crystal & space group & system & functional & remark & result \\
\hline
GaAl3As4 & Pm & - & WC & doubtful: it includes the strain energy of another functional's geometry & energy of formation -0.41 eV per atom \\
Si$_{2}$CN$_{4}$ & Aea2, no. 41 & (100) slab, t$_{film}$ = 5.5 Å & DFT-PBE & - & mean distance to the nearest neighbour 1.468 Å; distance between the film's outermost nuclei 4.211 Å; shortest distance between two atoms 1.202 Å \\
NiCoGeSi & P2$_{1}$, no. 4 & - & PET-OMat-S (machine-learned potential) & - & bulk modulus 169 GPa \\
PtSeTe & P$\bar{3}$m1, no. 164 & neutral Pt antisite on the Se site (PtSe), periodic cell with 24 atoms & SCAN & - & density of states within about 0.4 eV of the Fermi level 0.302 states/eV per atom \\
Al$_{3}$GaIn$_{2}$N$_{6}$ & Cm, no. 8 & neutral vacant Al site (VAl) (site 2 of 3), periodic cell with 36 atoms & revPBE+D3 & - & net spin moment of the cell 3 μB; largest spin moment on one atom 0.227 μB \\
Zr2CoNiSi4 & Pm & - & DFT-PBEsol & - & density of states within about 0.4 eV of the Fermi level 0.402 states/eV per atom \\
MoSeTe & P6$_{3}$mc, no. 186 & freestanding sheet, 3L & DFT (LDA) & doubtful & ionization potential 5.65 eV \\
beta-YDS & C2/m, no. 12 & (110) slab, t$_{film}$ = 5.4 Å & GLLB-SC & - & calculated band gap 8.12 eV \\